Simulation summary

| crystal | space group | system | theory | remark | result | expt. |
|---|---|---|---|---|---|---|
| YTiGe | P4/nmm | (100) slab, 6.0 Å film | DFT-LDA | doubtful: it includes the strain energy of another functional's geometry | E_surf 1.9 J m-2 | - |
| Cd3SSeTe | P3m1 | (11-20) slab, 4.4 Å film | HSE06 hybrid DFT | - | calculated energy band gap 2.8 eV | - |
| KLaAl8 | C2/m | (010) slab, 8.9 Å film | DFT (PBE) | - | E_surf 0.8 J m-2 | - |
| Ag | Fm-3m | (111) slab, 7.2 Å film | DFT (PBE) | doubtful | electronic DOS in a window of about ±0.2 eV centered on the Fermi energy 0.308 states/eV per atom | - |
| Zn12SeSTe10 | P1 | - | MACE-MPA-0 (machine-learned potential) | - | formation energy per atom -0.5 eV atom⁻¹ | - |
| CoAg2Sn2 | P-6m2 | (11-20) surface, 8.8 Å film | DFT (PBEsol) | - | E_surf 1.0 J m-2 | - |
| CoPdGe2 | Pmn2_1 | (100) slab, 8.5 Å film | PET-OMat-S (machine-learned potential) | - | E_surf 1.3 J m-2 | - |
| Ga3PAsSb | P3m1 | (11-20) slab, 8.2 Å film | WC | - | VBM depth below vacuum 4.9 eV | - |
| InGa4As5 | R3m | (11-20) slab, 6.1 Å film | r2SCAN meta-GGA | - | calculated minimum direct band gap 0.819 eV | Ga0.8In0.2As (alloy, F-43m): band gap 1.13 eV (film, 300 K, direct; epitaxial single crystal on (100) GaAs, n = 1e17-1e18 cm-3, electroreflectance) |
| HfZrS4 | C2/m | free-standing 2D crystal, 3 layers | PBE+D3(BJ) | - | electron affinity χ 5.3 eV | - |
| AlB2-type TiB2 | P6/mmm | neutral B vacancy, 24-atom cell | MS2 | - | electronic DOS in a window of about ±0.4 eV centered on the Fermi energy 0.259 states/eV per atom | - |
| TiNb2N3 | P2_1/m | hafnium-on-titanium substitution, 1 in 4 | r2SCAN meta-GGA | - | unit-cell edge length a 2.978 Å; b lattice parameter 5.449 Å; unit-cell parameter c 7.872 Å; average of the 6 shortest interatomic distances from the doping site 2.223 Å; relative variation of the volume per atom 1.669 % | - |